At the HSE level, a F–Ti defect pair (F_O–Ti_Hf) in HfO4Zr (#7) (polar orthorhombic phase, alternating Hf/Zr (001) layers, charge state 0, S = 1/2, O site coordinated by 2 Hf and 1 Zr (average distance 2.11 Å), approximately C1 symmetry) shows a net spin on all the F atoms of 0.01 electrons, a net spin on all the Hf atoms of 0.00 electrons, a net spin on all the O atoms of 0.06 electrons, a net spin on all the Ti atoms of 0.91 electrons and a net spin on all the Zr atoms of 0.01 electrons.
According to HSE06 on r2SCAN geometries, an O atom (bonded to 3 In; to 4 In without the defect; 3.02 Å from the defect) at an O vacancy (charge 0; the missing O was bonded to 3 In; nearest metals In at 1.5 Å, In at 1.9 Å, In at 2.7 Å, In at 2.8 Å and Zn at 2.9 Å) in amorphous InZnO_x (In/Zn = 5/1) (remark: such values missed their lab check; a learned potential made the glass) has a quadrupole coupling C_Q of ¹⁷O of 2.01 MHz.
According to r²SCAN, Cl occupying the oxygen site in amorphous 5:1:3 In-Ga-Zn oxide (O site originally coordinated by Zn (2.10 Å) and three In (2.10, 2.12 and 2.33 Å)) (remark: a learned potential made the glass; not checked against measurements; one site in one model; includes a lasting rearrangement of the glass) has a Fermi level, counted upwards from the conduction band minimum, at which the ion takes two electrons and parts into a neutral O vacancy and a distant ion (charge +1) of 1.15 eV.
At the LAK on r2SCAN geometries level, a Ga atom (bonded to 5 O; to 4 O without the defect; 3.51 Å from the defect) at an O vacancy (charge 0; the missing O was bonded to 2 In and 1 Zn; nearest metals In at 1.8 Å, Zn at 2.0 Å, In at 2.1 Å, In at 3.5 Å and Ga at 3.5 Å) in amorphous phase of In-Ga-Zn-O with 4:2:3 cation stoichiometry (remark: such values missed their lab check; a learned potential made the glass) shows a quadrupole coupling C_Q of ⁷¹Ga of -17.7 MHz.
At the r²SCAN level, an excess V atom in non-crystalline Si3N4 (charge 0 e, most stable site in each amorphous cell, cell-averaged) (remark: not checked against measurements; a learned potential made the glass; the guest binds to a flaw of the glass in some cells) shows a solution energy (against bulk V) of 0.42 eV and a solution energy (against a free V atom) of -4.23 eV.
According to TASK on r2SCAN geometries, GaP (F-43m) with Se on 6.25% of the P sites (1.5×10²¹ cm⁻³) (periodic array of neutral dopants, at the undoped r2SCAN lattice, no spin-orbit coupling) (remark: the same calculation in HSE06 missed its lab check; the sampled k-points may miss some valleys) has an optical effective mass (undoped host with as many electrons in jellium) of 0.395 m_e and a unscreened plasma energy (undoped host with as many electrons in jellium) of 2.32 eV.
According to HSE06-D3(BJ)//r2SCAN+rVV10, the reaction SbH3(g) → SbH2* + H* (dissociative adsorption; SbH2 goes to the In atom and H to the P atom) at the two atoms of one dimer (bare In and bare P) on clean InP(001)-2×4 with mixed dimers (2.77 nm² cell) (remark: r2SCAN+rVV10 missed its lab check on barriers) has an activation barrier (from the adsorbed state) of 0.85 eV, a transition-state energy (relative to the separated reactants) of 0.14 eV and a reverse barrier of 1.54 eV.
According to LAK ΔSCF on r2SCAN geometries, a Ga atom (neighbours O at 1.83, 1.87, 1.88 and 1.88 Å; nearest metal In at 3.07 Å; 2.28 Å from the defect) at an O vacancy (charge +2; the missing O was bonded to 2 In and 2 Ga; nearest metals Ga at 2.3 Å, Ga at 2.3 Å, In at 2.4 Å, In at 2.4 Å and In at 3.6 Å) in amorphous InGaO_x (In/Ga = 2/1) (remark: not checked against measurements; a learned potential made the glass; without the cell's charged background, about 0.2 eV higher per unit of positive charge) has a core-level Ga 2p binding-energy shift (relative to its element's mean in the defect-free film) of 0.54 eV.
At the TASK level, V_N with H added near the fully strained Al0.25Ga0.75N/GaN(0001) interface (1.6 Å into the Al0.25Ga0.75N from interface 2, the N face, (000-1), of GaN against Al0.25Ga0.75N) (remark: one site in one model; a metastable level in HSE06; the passivant doesn't stay bonded at the defect; the same calculation in HSE06 missed its lab check) shows a transition level above valence band of GaN (+2/+1) of 2.10 eV.
At the HSE06 on r2SCAN+rVV10 geometries level, rocksalt-structured GaN with 25% of its cation sites taken by Ca and 12.5% by Nb (0 GPa, Ga30Ca12Nb6N48 quasirandom supercell, single configuration) (remark: the same calculation in r2SCAN+rVV10 missed its lab check) shows an energy relative to the wurtzite phase of 329.1 meV per formula unit.
According to rev-vdW-DF2, the band of the Mo-F stretch of F bonded to Mo (one mode per cell) at the reacting site after the step MoF6 → MoF5* + F* on bare Rh(111) (1.0 nm² cell) (remark: such values missed their lab check in r2SCAN+rVV10; the product may have lower forms) has a harmonic wavenumber of 654 cm-1.
According to r2SCAN+rVV10 on r2SCAN geometries, one impact of a neutral 25 eV Cl atom on Br-passivated 2×1 Si(100) surface with each dimer atom capped by a single Br (incident along the surface normal, aim point 0.1 Å from the topmost Si, trajectory 0.77 Å from Br (2.1 Å above the top) and 0.10 Å from a top Si, T = 0 K, at peak force on the projectile) (remark: not checked against measurements; one trajectory, not a mean) has a potential energy (relative to the slab at rest and the projectile far away) of 12.61 eV.